First-principles data

compound; space group; functional; result
C₈H₈AgN₃O₃; P1̄, triclinic; r2SCAN + SOC; "valence-band spin-splitting energy 0.00 meV; VB spin-splitting coefficient α 0.00 eV Å; spin-orbit-induced spin splitting in the conduction band 0.00 meV; spin-splitting parameter α of the conduction band 0.00 eV Å"
NaLiSnBr4; Imma; r2SCAN + SOC; "valence-band spin-splitting energy 0.00 meV; VB spin-splitting coefficient α 0.00 eV Å; spin-orbit-induced spin splitting in the conduction band 0.00 meV; spin-splitting parameter α of the conduction band 0.00 eV Å"
CsYZnSe₃; Cmcm, orthorhombic; r2SCAN + SOC; "valence-band spin-splitting energy 0.00 meV; VB spin-splitting coefficient α 0.00 eV Å; spin-orbit-induced spin splitting in the conduction band 0.00 meV; spin-splitting parameter α of the conduction band 0.00 eV Å"
AgSnAsS₄; Imma, orthorhombic; r2SCAN + SOC; "valence-band spin-splitting energy 0.00 meV; VB spin-splitting coefficient α 0.00 eV Å; spin-orbit-induced spin splitting in the conduction band 0.00 meV; spin-splitting parameter α of the conduction band 0.00 eV Å"
ordered Rb₀.₅Na₀.₅SH; I4/m, tetragonal; r2SCAN + SOC; "valence-band spin-splitting energy 0.00 meV; VB spin-splitting coefficient α 0.00 eV Å; spin-orbit-induced spin splitting in the conduction band 0.00 meV; spin-splitting parameter α of the conduction band 0.00 eV Å"
BiPaSe4; P2/m; r2SCAN + SOC; "valence-band spin-splitting energy 0.00 meV; VB spin-splitting coefficient α 0.00 eV Å; spin-orbit-induced spin splitting in the conduction band 0.00 meV; spin-splitting parameter α of the conduction band 0.00 eV Å"
K3(CO3)F; R-3c; r2SCAN + SOC; "valence-band spin-splitting energy 0.00 meV; VB spin-splitting coefficient α 0.00 eV Å; spin-orbit-induced spin splitting in the conduction band 0.00 meV; spin-splitting parameter α of the conduction band 0.00 eV Å"
C₁₀H₁₀N₂O₂S; Cc, monoclinic; r2SCAN + SOC; "valence-band spin-splitting energy 0.00 meV; spin-orbit-induced spin splitting in the conduction band 0.00 meV"